DFT results

When cerium zirconium oxide (CeZr7O16) (space group #1) is calculated with r2SCAN, the mean Bader charge (Ce) is 2.41 e, the mean Bader charge (Zr) is 2.68 e and the mean Bader charge (O) is -1.32 e.
We ran r²SCAN+U on Cs3K2PuF9 (space group P-3m1) and found that its mean Bader charge (Cs) is 0.91 e, its mean Bader charge (K) is 0.88 e, its mean Bader charge (Pu) is 2.72 e and its mean Bader charge (F) is -0.80 e.